Within r2SCAN, orthorhombic NiYbC<sub>2</sub> (#38) is found to have an Yb-5d N(E<sub>F</sub>) per eV per Yb atom of 0.27, an Yb-4f N(E<sub>F</sub>) per eV per Yb atom of 3.84, a Ni-3d N(E<sub>F</sub>) per eV per Ni atom of 0.33 and a C-2p N(E<sub>F</sub>) per eV per C atom of 0.12.

Ru-99 Moessbauer spectrometry of tetragonal InNbRu<sub>2</sub> (#123) was studied in r2SCAN, where its ruthenium isomer shift referenced to metallic ruthenium equals -0.33 mm/s, its Ru quadrupole interaction eQV_zz equals -0.34 mm/s, its V<sub>zz</sub>(Ru) equals -4.43 ×10²¹ V/m² and its asymmetry parameter η of the Ru EFG tensor equals 0.00.

triclinic CrHgPb<sub>2</sub>O<sub>6</sub> (#2) was studied in HSE06, where its calculated energy band gap equals 2.76 eV.

Cs3PuF7 (Cm) was studied in r²SCAN+U, where its n(Cs 5p) per atom summed over filled states equals 5.9, its occupied Cs 5p band centre relative to the VBM equals -6.07 eV, its n(Pu 6d) per atom summed over filled states equals 1.2, its occupied Pu 6d band centre relative to the VBM equals -3.27 eV, its n(Pu 5f) per atom summed over filled states equals 4.6 and its occupied Pu 5f band centre relative to the VBM equals -1.06 eV.

Within r²SCAN+U, Li3FeV(PO4)2(OH)2 (P1) is found to have an electron DOS mass m<sub>de</sub> of 20 m_0, an effective density of states in the conduction band at room temperature of 2.2e+21 cm^-3, an E(next same-spin CB) − E(lowest CB) of 1.20 eV, an effective mass of holes of 33 m_0, a density of states effective mass of holes of 16 m_0 and an effective DOS N<sub>v</sub> (T = 300 K) of 1.6e+21 cm^-3.

Within r2SCAN, LaMoN3 (Pm) is found to have an average La Bader charge of 2.00 e, an average Mo Bader charge of 2.29 e and an average N Bader charge of -1.43 e.

cubic Ru<sub>2</sub>Zr (#227) was studied in r2SCAN, where its imaginary dielectric function ε<sub>2</sub> (interband only) at 0.5 eV equals 121, its imaginary dielectric function ε<sub>2</sub> (interband only) at 0.75 eV equals 94, its imaginary dielectric function ε<sub>2</sub> (interband only) at 1 eV equals 81, its imaginary dielectric function ε<sub>2</sub> (interband only) at 1.25 eV equals 74, its imaginary dielectric function ε<sub>2</sub> (interband only) at 1.5 eV equals 58 and its imaginary dielectric function ε<sub>2</sub> (interband only) at 2 eV equals 50.

hexagonal MoS<sub>2</sub> (#194) was studied in r²SCAN+rVV10, where its S quadrupolar coupling constant C<sub>Q</sub> (absolute value) equals 9.49 MHz and its maximum sulfur nuclear quadrupole resonance (NQR) frequency equals 4.74 MHz.